First-principles data

Calculations on BaAg5 [F-43m] with DFT-PBEsol (remark: without LO-TO splitting) yield a highest phonon wavenumber at q = 0 (without LO–TO splitting) of 208 cm^-1.
Calculations on NaCaLaBr6 [P3] (on the lattice of NaSrLaBr6) with evGW@r2SCAN yield a theoretical direct band gap of 7.056 eV.